Ti$_{2}$MoAl$_{5}$ in Pmmm by HSE06 -> formation energy -0.39 eV/atom
Sr$_{3}$Ga$_{2}$As$_{4}$ in C2/m by PET-OMAD-S (machine-learned potential) -> formation energy -0.83 eV/atom
Y4Au3Cd in P4/mmm by HSE06 -> formation energy -0.78 eV/atom
CdMgTe$_{2}$ in Pmm2 by HSE06 -> formation energy -0.82 eV/atom
SrBeAsH in P3m1 by MACE-MPA-0 (machine-learned potential) -> formation energy -0.75 eV/atom
BaZrS3 in Cmmm by r2SCAN -> formation energy -2.11 eV/atom
InAlSe$_{2}$ in C2/c by r2SCAN -> formation energy -0.81 eV/atom
Ca$_{2}$CuZn$_{3}$ in R$\bar{3}$m by HSE06 -> formation energy -0.19 eV/atom
KPbIrH$_{6}$ in P3m1 by RPA@r2SCAN -> formation energy -0.09 eV/atom
Ti$_{6}$GaO in R$\bar{3}$ by LDA (remark: doubtful: it includes the strain energy of another functional's geometry) -> formation energy -0.95 eV/atom
CaV2O6 in C2/m by r2SCAN -> formation energy -2.79 eV/atom; vs measured: formation enthalpy -2329.3 kJ/mol (single crystal, 298 K)
LaRh$_{2}$Si$_{2}$N in I4/mmm by vdW-DF3-opt1 -> formation energy -1.21 eV/atom
Cu$_{2}$InGaTe$_{2}$Se$_{2}$ in P1 by optB88-vdW (remark: doubtful: it includes the strain energy of another functional's geometry) -> formation energy -0.34 eV/atom
SrLaAgAl in F$\bar{4}$3m by r2SCAN-L -> formation energy -0.25 eV/atom
YScSe$_{2}$ in R3m by PBEsol -> formation energy -1.78 eV/atom
Cd$_{4}$Se$_{3}$O in P$\bar{4}$3m by vdW-DF-cx -> formation energy -0.61 eV/atom